Calculations on NaYS2(0001) [R-3m] deposited on LuVO4(100) [I4_1/amd] with r2SCAN+rVV10 yield a work per unit area to separate the interface into two free surfaces of 0.333 J/m2, a d_min (film–substrate) of 2.34 Å and a potential step due to the interface dipole of -1.09 eV.